Task: estimate the optB88-vdW//rev-vdW-DF2 result for Al(N(CH3)2)(CH3) on the Al-terminated Al3Ti(110) surface (remark: the same calculation in rev-vdW-DF2 missed its lab check).
Answer: formation energy ΔEf with respect to solid aluminum and gaseous CH4, NH3 and H2 0.34 eV

Q: What does optB88-vdW//rev-vdW-DF2 give for cyclo-CH2CH2CH2CHCHCH adsorbed on Ru(10-11) (remark: the same calculation in rev-vdW-DF2 missed its lab check)?
A: The formation energy relative to CH4(g) and H2(g) is 3.84 eV.

Q: What does RPBE//rev-vdW-DF2 give for BOC(CH3)(CHC(CH3)(O)) adsorbed on the Mo (321) facet (remark: the same calculation in rev-vdW-DF2 missed its lab check; some starts fell apart, so it may be short-lived)?
A: The formation energy referenced to gas-phase BH3, H2O, CH4 and H2 is 3.39 eV.

Q: What does r²SCAN+rVV10//rev-vdW-DF2 give for CFCCHC(CF2)O adsorbed on Al-terminated θ-CuAl2(001) (remark: the same calculation in rev-vdW-DF2 missed its lab check)?
A: The formation energy referenced to gas-phase H2O, CH4, HF and H2 is 8.06 eV.

Task: estimate the HSE06 hybrid DFT result for interstitial oxygen in amorphous indium gallium zinc oxide (In:Ga:Zn = 1:2:1) (at a site where it rests at charge 0 as a peroxide ion, with O bonded to In at 2.14 Å, In at 2.20 Å, and O bonded to Zn at 2.01 Å, Zn at 2.21 Å, In at 2.25 Å, Fermi level at the conduction band minimum, against ½O2) (remark: a learned potential made the glass; not checked against measurements, and a related check on crystals missed; one site in one model).
Answer: E^f (q = 0) 0.68 eV and E^f (q = -2) -0.97 eV

Task: estimate the r2SCAN meta-GGA result for interstitial F in amorphous In-Ga-Zn oxide (In:Ga:Zn = 2:1:2) (at a site where it rests at charge -1 as a fluoride ion, with F bonded to Zn at 1.97 Å, In at 2.32 Å, Fermi level at the conduction band minimum, against ½F2) (remark: a learned potential made the glass; not checked against measurements; one site in one model).
Answer: E^f (q = -1) -3.02 eV

Q: What does RPBE on r²SCAN geometries give for a neutral niobium-site vacancy in trigonal diniobium nitride (P-31m) (rich limits set by the pure elements or spontaneous vacancies, ignoring other compounds) (remark: not checked against measurements)?
A: The E_f (Nb-rich) is 2.66 eV and the E_f (N-rich) is 1.44 eV.

Q: What does optB88-vdW//rev-vdW-DF2 give for cyclo-C(CH3)N(CH3)SiN(CH3) adsorbed on Ir(111) (remark: the same calculation in rev-vdW-DF2 missed its lab check)?
A: The formation energy referenced to gas-phase CH4, NH3, SiH4 and H2 is 1.58 eV.

Task: estimate the optB88-vdW//rev-vdW-DF2 result for Co(CH2CHCH2) adsorbed on Si-terminated CoSi2(111) (remark: the same calculation in rev-vdW-DF2 missed its lab check).
Answer: formation energy w.r.t. Co(s) + CH4(g) + H2(g) 1.72 eV

Q: What does HSE06 hybrid DFT give for a-InGaZnO (In:Ga:Zn = 1:4:1) with one O atom replaced by F (at an O site originally bonded to Ga at 1.83 Å, Ga at 1.92 Å, Ga at 2.15 Å, Fermi level at the conduction band minimum, against ½F2 and ½O2) (remark: a learned potential made the glass; not checked against measurements; one site in one model)?
A: The E^f (q = +1) is -0.17 eV and the E^f (q = -1) is 0.62 eV.

Task: estimate the r2SCAN meta-GGA result for oxygen interstitial defect in a-In-Zn-O, In/Zn = 5/1 (at a site where it rests at charge 0 as a peroxide ion, with O bonded to In at 2.11 Å, In at 2.27 Å, and O bonded to Zn at 2.15 Å, In at 2.23 Å, In at 2.23 Å, Fermi level at the conduction band minimum, against ½O2) (remark: a learned potential made the glass; not checked against measurements, and a related check on crystals missed; one site in one model).
Answer: E^f (q = 0) 0.38 eV and E^f (q = -2) -0.12 eV

Task: estimate the HSE06 (relaxed in HSE06) result for a-InGaZnO (In:Ga:Zn = 1:1:2) with one O atom replaced by N (at an O site originally bonded to Zn at 1.97 Å, In at 2.12 Å, In at 2.17 Å, In at 2.30 Å, Fermi level at the conduction band minimum, against ½N2 and ½O2) (remark: a learned potential made the glass; not checked against measurements, and a related check on crystals missed; one site in one model).
Answer: E^f (q = +1) 5.62 eV, E^f (q = 0) 4.77 eV and E^f (q = -1) 3.62 eV

Q: What does optB88-vdW//rev-vdW-DF2 give for CCC* on Si-terminated C54-TiSi2(111) (remark: the same calculation in rev-vdW-DF2 missed its lab check; the surface itself rearranges)?
A: The formation energy relative to CH4(g) and H2(g) is 4.92 eV.

Task: estimate the RPBE//rev-vdW-DF2 result for SiBr2I adsorbed on the (10-12) facet of NbSi2 with Si as the terminating layer (remark: the same calculation in rev-vdW-DF2 missed its lab check).
Answer: formation energy referenced to gas-phase HBr, SiH4, HI and H2 -2.26 eV

Task: estimate the r²SCAN+rVV10//rev-vdW-DF2 result for CH3CC adsorbed on Ni-terminated δ-Ni2Si(100) (axes b < a < c) (remark: the same calculation in rev-vdW-DF2 missed its lab check).
Answer: formation energy relative to CH4(g) and H2(g) 3.87 eV

Q: What does RPBE//rev-vdW-DF2 give for Cp adsorbed on Mo/N-terminated β-Mo2N(001) (remark: the same calculation in rev-vdW-DF2 missed its lab check)?
A: The formation energy relative to CH4(g) and H2(g) is 5.86 eV.

Task: estimate the rev-vdW-DF2 result for AlH(CH3)2I(ads) on Al3Sc(111) with Al/Sc termination (remark: this method missed its lab check; some starts fell apart, so it may be short-lived).
Answer: formation energy ΔEf with respect to solid aluminum and gaseous CH4, HI and H2 -1.47 eV

Task: estimate the RPBE//rev-vdW-DF2 result for Ta(CH3)3(NH3)Cl2 adsorbed on N-terminated ε-TaN(10-11) (remark: the same calculation in rev-vdW-DF2 missed its lab check; some starts fell apart, so it may be short-lived).
Answer: formation energy relative to Ta(s), CH4(g), HCl(g), NH3(g) and H2(g) -0.51 eV

Task: estimate the RPBE//rev-vdW-DF2 result for Ti(N(CH3)2)2(HCl)NCl adsorbed on N/Ti-terminated TiN(100) (remark: the same calculation in rev-vdW-DF2 missed its lab check).
Answer: formation energy relative to Ti(s), CH4(g), NH3(g), HCl(g) and H2(g) 1.89 eV

Task: estimate the HSE06 (relaxed in HSE06) result for an interstitially incorporated O2 molecule in amorphous indium-zinc oxide (In:Zn molar ratio of 2:1) (at a site beside a void where it rests at charge 0 as a triplet O2 molecule, with O bonded to Zn at 2.33 Å, and O bonded to Zn at 2.35 Å, Fermi level at the conduction band minimum, against O2 gas) (remark: a learned potential made the glass; not checked against measurements, and a related check on crystals missed; without dispersion; one site in one model; includes a lasting rearrangement of the glass).
Answer: E^f (q = -1) 0.42 eV and E^f (q = -2) -0.18 eV

Task: estimate the rev-vdW-DF2 result for adsorbed SiCl2SiCl3 on Sc–Si-terminated ScSi(010) (lattice constants ordered c < a < b) (remark: this method missed its lab check; a bond is so stretched that an adsorbate may be little more than its pieces).
Answer: formation energy referenced to gas-phase HCl, SiH4 and H2 -7.09 eV

Task: estimate the HSE06 hybrid DFT result for F on O's site in amorphous In-Ga-Zn oxide (In:Ga:Zn = 3:1:1) (at an O site originally bonded to Ga at 2.00 Å, In at 2.19 Å, In at 2.32 Å, In at 2.34 Å, Fermi level at the conduction band minimum, against ½F2 and ½O2) (remark: a learned potential made the glass; not checked against measurements; one site in one model).
Answer: E^f (q = +1) -1.22 eV and E^f (q = -1) 0.26 eV

Q: What does RPBE//rev-vdW-DF2 give for cyclo-CCH(O)CH2CH2CCHCH2CH adsorbed on Rh(211) (remark: the same calculation in rev-vdW-DF2 missed its lab check)?
A: The formation energy referenced to gas-phase H2O, CH4 and H2 is 10.57 eV.

Q: What does rev-vdW-DF2 give for NH2 adsorbed on Ni/Si-terminated NiSi(010) (axes b < a < c) (remark: this method missed its lab check)?
A: The formation energy relative to NH3(g) and H2(g) is -0.97 eV.

Task: estimate the HISS result for H_i point defect near the interface of a-Al2O3 on a-In3GaZn2O8 (0.5 Å into the amorphous In3GaZn2O8 from interface 1, bonded to 1 O at charge +1, bonded to 1 In + 1 Zn at charge -1, Fermi level at the VBM of amorphous In3GaZn2O8, against H2 molecules) (remark: one site in one model; not checked against measurements).
Answer: defect formation energy E_f for q = 0 2.37 eV and defect formation energy E_f for q = -1 4.30 eV

Q: What does r²SCAN+rVV10//rev-vdW-DF2 give for O(ads) on Ni(111) (remark: the same calculation in rev-vdW-DF2 missed its lab check)?
A: The formation energy relative to H2O(g) and H2(g) is -0.16 eV.

Q: What does r2SCAN meta-GGA give for self-trapped holes (a peroxide at charge +2) in amorphous In-Ga-Zn oxide (In:Ga:Zn = 10:1:1) (mean over sites at the top of the valence band, Fermi level at the conduction band minimum, against the perfect film) (remark: a learned potential made the glass; not checked against measurements, and a related check on crystals missed)?
A: The E^f (q = +2) is 2.05 eV.

Task: estimate the RPBE//rev-vdW-DF2 result for SiH2Cl on the Si-precovered (16.9 atoms nm⁻²), Si-terminated tetragonal MoSi2(112) surface (1.24 nm² cell) (remark: the same calculation in rev-vdW-DF2 missed its lab check on clean surfaces; the surface itself rearranges; the layer rearranges into a lower form than its reference; the layer has a lower arrangement that the search missed).
Answer: formation energy referenced to gas-phase SiH4, HCl and H2 -1.24 eV

Task: estimate the RPBE//rev-vdW-DF2 result for Rh(C2H4)Cp adsorbed on Si-terminated MnP-type RhSi(011) (axes b < a < c) (remark: the same calculation in rev-vdW-DF2 missed its lab check).
Answer: formation energy w.r.t. Rh(s) + CH4(g) + H2(g) 8.40 eV

Q: What does optB88-vdW//rev-vdW-DF2 give for RuCp adsorbed on Al-terminated RuAl(100) (remark: the same calculation in rev-vdW-DF2 missed its lab check)?
A: The formation energy w.r.t. Ru(s) + CH4(g) + H2(g) is 4.68 eV.

Q: What does HSE06 (relaxed in HSE06) give for substitutional F at the O site in amorphous InGaZnO4 (at an O site originally bonded to Ga at 1.81 Å, Zn at 2.00 Å, In at 2.10 Å, Fermi level at the conduction band minimum, against ½F2 and ½O2) (remark: a learned potential made the glass; not checked against measurements; one site in one model; includes a lasting rearrangement of the glass)?
A: The E^f (q = -1) is 0.76 eV.

Q: What does r2SCAN meta-GGA give for one N atom replacing one O atom in amorphous In-Ga oxide (In:Ga atomic ratio 3:1) (at an O site originally bonded to In at 2.13 Å, In at 2.21 Å, In at 2.31 Å, In at 2.64 Å, Fermi level at the conduction band minimum, against ½N2 and ½O2) (remark: a learned potential made the glass; not checked against measurements, and a related check on crystals missed; one site in one model)?
A: The E^f (q = +1) is 5.24 eV and the E^f (q = -1) is 4.64 eV.